DFT results

Th5Sn3 (I4/mcm), (100) surface; PBE (remark: perhaps lowered by a distortion); surface energy: 1.04 J/m²
Heusler YbPd2Pb, (100) surface; r²SCAN+rVV10; surface energy: 1.47 J/m²
BiI3 (Cmcm), (001) surface; optB86b-vdW; surface energy: 0.14 J/m²
CaLa2PtGe2 (Pnma), (101) surface; r2SCAN; surface energy: 0.66 J/m²
MgInF3 (Pm-3m), (100) surface, alternate slab termination; r²SCAN+rVV10; surface energy: 0.52 J/m²
ThRuSi3 (I4mm), (112) surface; r²SCAN+rVV10; surface energy: 1.77 J/m²
BaLaSnS (Cmcm), (111) surface; r2SCAN; surface energy: 0.52 J/m²
aluminium tantalate (AlTaO4) (I41md), (110) surface; r²SCAN+rVV10; surface energy: 1.57 J/m²
BiCuTeSe (P63mc), (0001) surface; r²SCAN+rVV10; surface energy: 0.26 J/m²
LaPtP (P63/mmc), (10-13) surface; r2SCAN; surface energy: 1.16 J/m²
beta-ZrNiH (Cmcm), (111) surface, nonmagnetic calculation; r²SCAN+rVV10; surface energy: 1.98 J/m²
Mg2Ni5CuB (I4mm), (101) surface, nonmagnetic calculation; r2SCAN; surface energy: 2.00 J/m²